## gas-phase reaction TaF4(NEtMe) → TaF4(NHMe) + C2H4
ωB97M-V//PBE0-D3(BJ) results
remark: not checked against measurements
enthalpy of activation at 298 K (one step): 292.7 kJ mol⁻¹
Gibbs activation energy of the one-step reaction at 298 K and 1 bar: 291 kJ mol⁻¹
Gibbs activation energy of the one-step reaction at 500 K and 1 bar: 290 kJ mol⁻¹
Gibbs activation energy of the one-step reaction at 700 K and 1 bar: 288 kJ mol⁻¹

## the gas-phase reaction Al(N(CH3)2)2I → AlH(N(CH3)2)I + CH3NCH2
r2SCAN+rVV10//PBE0-D3(BJ) results
remark: the same calculation in ωB97M-V missed its lab check on main-group barriers; the saddle lies below the separated products
activation enthalpy at 298 K (one step): 156.8 kJ mol⁻¹

## gas-phase reaction SiCl(CH3)3 + HCOOH → SiCl(CH3)2(OCHO) + CH4
PBE0-D3(BJ)//ωB97X-D3(BJ) results
remark: the same calculation in ωB97M-V missed its lab check on activation energies
activation enthalpy at 298 K relative to the separated reactants on the singlet surface: 140.7 kJ mol⁻¹

## gas-phase reaction Si(CH3)3(OCH3) + Si(OH)(OSiH3)3 → Si(OH)(CH3)3 + Si(OCH3)(OSiH3)3, second reactant: a molecular model of a lone silanol; surface modeled: silica
r2SCAN-D4//ωB97X-D3(BJ) results
remark: not checked against measurements; part of the path wasn't followed, so the barrier may be higher
activation enthalpy at 298 K relative to the separated reactants on the singlet surface: 67.9 kJ mol⁻¹

## gas-phase reaction Zr(NHtBu)4 → Zr(NH2)(NHtBu)3 + Me2C=CH2
r2SCAN-D4//PBE0-D3(BJ) results
remark: not checked against measurements
enthalpy of activation at 298 K (one step): 262.0 kJ mol⁻¹

## the gas-phase reaction AlMe3 + HF → AlMe2F + CH4
PBE0-D3(BJ) results
remark: not checked against measurements; the reactants first form a complex; the barrier from the reactants' complex may be much higher
Δ‡H (one step, 298 K, from separated reactants): -31.7 kJ mol⁻¹
ΔS^‡ of the elementary step at 298 K and 1 bar, vs. separated reactants: -140 J/(mol K)

## gas-phase reaction RhCp(CO)2 + NH3 → Rh(NH2)(CO)2 + CpH
ωB97M(2)//PBE0-D3(BJ) results
remark: not checked against measurements; the saddle lies below the separated products; the barrier from the reactants' complex may be much higher
Δ‡H (one step, 298 K, from separated reactants): 141.1 kJ mol⁻¹

## gas-phase reaction Mo(NtBu)2(Me-amd)2 + NH3 → Mo(NtBu)2(NH2)(Me-amd) + HMe-amd, Me-amd: N,N'-dimethylacetamidinato
ωB97M-V results
remark: not checked against measurements; the saddle lies below the separated products; the barrier from the reactants' complex may be much higher
Δ‡H (one step, 298 K, from separated reactants): 23.9 kJ mol⁻¹
ΔG^‡ at 298 K, 1 bar for one step, referenced to isolated reactants: 80 kJ mol⁻¹
ΔG^‡ at 500 K, 1 bar for one step, referenced to isolated reactants: 116 kJ mol⁻¹
ΔG^‡ at 700 K, 1 bar for one step, referenced to isolated reactants: 151 kJ mol⁻¹
ΔS^‡ of the elementary step at 298 K and 1 bar, vs. separated reactants: -187 J/(mol K)

## the gas-phase reaction SiBr2I2 → SiBr2 + I2
optB88-vdW//PBE0-D3(BJ) results
remark: the same calculation in ωB97M-V missed its lab check on main-group barriers
activation enthalpy at 298 K (one step): 247.5 kJ mol⁻¹

## gas-phase reaction Hf(vinyl)Cl3 → HfHCl3 + C2H2
ωB97M(2)//PBE0-D3(BJ) results
remark: not checked against measurements; the saddle lies below the separated products
enthalpy of activation at 298 K (one step): 169.7 kJ mol⁻¹

## gas-phase reaction Zn(NEt2)2 + H2O → Zn(NEt2)(OH) + HNEt2
CCSD(T)//PBE0-D3(BJ) results
remark: not checked against measurements; the saddle lies below the separated products; the reactants first form a complex; the barrier from the reactants' complex may be much higher
Δ‡H (one step, 298 K, from separated reactants): -25.3 kJ mol⁻¹

## the gas-phase reaction AlH2(OiPr) → AlH3 + Me2CO
ωB97M(2)//PBE0-D3(BJ) results
remark: not checked against measurements; the saddle lies below the separated products
enthalpy of activation at 298 K (one step): 131.6 kJ mol⁻¹

## gas-phase reaction Si(CH3)3(OCH3) + Si(OH)(OSiH3)3 → Si(CH3)3(OSi(OSiH3)3) + CH3OH, second reactant: a molecular model of a lone silanol; surface modeled: silica
PW6B95-D3(BJ)//ωB97X-D3(BJ) results
remark: not checked against measurements
activation enthalpy at 298 K relative to the separated reactants on the singlet surface: 85.7 kJ mol⁻¹

## addition reaction Rh(acac)(g) + CH4(g) → RhH(acac)(CH3)(g), acac: acetylacetonate
r2SCAN-D4//ωB97X-D3(BJ) results
remark: the same calculation in ωB97M-V missed its lab check on activation energies; a ground state's spin is unsure
activation enthalpy at 298 K relative to the separated reactants on the singlet surface: -59.7 kJ mol⁻¹

## bimolecular gas-phase exchange TaF5 + Si2H6 → TaHF4 + SiH3SiH2F
r2SCAN-D4//ωB97X-D3(BJ) results
remark: not checked against measurements
activation enthalpy at 298 K relative to the separated reactants on the singlet surface: 67.0 kJ mol⁻¹

## vapor-phase CH3OH addition to VOCl3 producing V(CH3O)(OH)Cl3
ωB97M-V//ωB97X-D3(BJ) results
remark: not checked against measurements
activation enthalpy at 298 K relative to the separated reactants on the singlet surface: 126.7 kJ mol⁻¹

## gas-phase protolysis Rh(C2H4)2Cp + HCOOH → Rh(C2H4)2(HCOO) + CpH
ωB97M-V//ωB97X-D3(BJ) results
remark: this method missed its lab check on activation energies; part of the path wasn't followed, so the barrier may be higher
activation enthalpy at 298 K relative to the separated reactants on the singlet surface: 110.1 kJ mol⁻¹

## the gas-phase reaction Al(MeCp)(CH3)2 → AlH(CH3)2 + cyclo[C(CH2)CHCHCHCH]
optB88-vdW//PBE0-D3(BJ) results
remark: the same calculation in ωB97M-V missed its lab check on main-group barriers; the saddle lies below the separated products; a bond opens before this saddle, over an unknown barrier
activation enthalpy at 298 K (one step): 145.4 kJ mol⁻¹

## gas-phase reaction Hf(CH3O)3Cp + HOSiH2OSiH2OH → Hf(OSiH2OSiH2OH)(CH3O)3 + CpH, second reactant: a molecular model of a pair of neighbouring silanols; surface modeled: silica
PW6B95-D3(BJ)//ωB97X-D3(BJ) results
remark: not checked against measurements; a proton relay through the neighboring OH wasn't searched, and can be far lower; another of the model's groups binds in the highest saddle, which may lie too low
activation enthalpy at 298 K relative to the separated reactants on the singlet surface: -5.6 kJ mol⁻¹

## the gas-phase reaction cyclo[CHCHCHCHCHCHCHCH] → cyclo[CCHCHCCHCHCHCH] + H2
ωB97M(2)//PBE0-D3(BJ) results
remark: the same calculation in ωB97M-V missed its lab check on main-group barriers
activation enthalpy at 298 K (one step): 472.2 kJ mol⁻¹

## the gas-phase oxidative addition Pt(CH3)2(CO)2 + SiH4 → PtH(SiH3)(CH3)2(CO)2
r2SCAN-D4//ωB97X-D3(BJ) results
remark: the same calculation in ωB97M-V missed its lab check on activation energies
activation enthalpy at 298 K relative to the separated reactants on the singlet surface: 78.7 kJ mol⁻¹

## gas-phase reaction InH2(tBu) → InH + isobutane
ωB97M-V results
remark: not checked against measurements; spin-contaminated
enthalpy of activation at 298 K (one step): 202.2 kJ mol⁻¹
Gibbs activation energy of the one-step reaction at 298 K and 1 bar: 198 kJ mol⁻¹
Gibbs activation energy of the one-step reaction at 500 K and 1 bar: 196 kJ mol⁻¹
Gibbs activation energy of the one-step reaction at 700 K and 1 bar: 195 kJ mol⁻¹
ΔS^‡ for one step at 298 K, 1 bar: 13 J/(mol K)

## H + SiH(CH3)3 → H2 + SiH(CH2)(CH3)2 (abstraction, gas phase)
PW6B95-D3(BJ)//ωB97X-D3(BJ) results
remark: the same calculation in ωB97M-V missed its lab check on activation energies
enthalpy of activation at 298 K (doublet pathway, from separated reactants): 28.4 kJ mol⁻¹

## gas-phase reaction Ta(OMe)5 + H2S → Ta(OMe)4(SH) + MeOH
ωB97M(2)//PBE0-D3(BJ) results
remark: not checked against measurements; the saddle lies below the separated products; the barrier from the reactants' complex may be much higher
Δ‡H (one step, 298 K, from separated reactants): 4.1 kJ mol⁻¹